Compound, Case, Method, Remark, Result
a-InGaZnO₄ (cooling rate 3 K/ps), "O atom (bonded to 2 Ga and 1 Zn; to 2 Ga and 2 Zn without the defect; 2.79 Å from the defect) at an O vacancy (charge +2; the missing O was bonded to 2 In, 1 Ga and 1 Zn; nearest metals In at 2.4 Å, In at 2.5 Å, Zn at 2.5 Å, Ga at 2.9 Å and Ga at 3.4 Å)", r²SCAN, "not checked against measurements; a learned potential made the glass; without the cell's charged background, about 0.2 eV higher per unit of positive charge; with the core hole its sign may differ", initial-state O 1s core-level shift (CLS) from the mean O binding energy in the defect-free film 0.27 eV; change in the atom's initial-state O 1s binding energy on introducing the defect -0.55 eV
N solute at the (101̄2)[12̄10] symmetrical tilt grain boundary in hcp Ru, one solute per 0.69 nm² of boundary area, RPBE, only its sign in r2SCAN was checked against measurements, "free-surface minus interface segregation energy per solute atom (Rice-Wang, negative = embrittling), with the solute at its as-cleaved surface site -1.37 eV"
bare W(110), "reaction AlEt3 → AlEt2* + Et* (AlEt3 = triethylaluminium) at a full inhibitor layer of (dimethylamino)trimethylsilane (bound by SiMe3(NMe2) → SiC5H14N* + ½ H2; 2.0 per nm²), 1.48 nm² cell", optB88-vdW//r²SCAN+rVV10, not checked against measurements; the top may be a constrained point on the way into the layer, "TS energy relative to separated reactants -0.05 eV; ETS(inhibited) − ETS(uninhibited), each at its best site 2.11 eV"
a-SiO₂ (4.1 OH/nm²), "W(CO)6 adsorbed on a full inhibitor layer of (dimethylamino)trimethylsilane (bound by SiMe3(NMe2) + H* → SiC3H9* + C2H7N; 2.8 per nm²), less one molecule per cell,, cell footprint 1.45 nm², gas pressure set to 10 Pa", transition-state theory on r²SCAN+rVV10, not checked against measurements; one patch of a glass that a learned potential made; the slab has a lower form; with estimated vibrations, "log10 of the equilibrium fractional coverage by the intact molecule at 250 °C, ignoring reactions -7.7"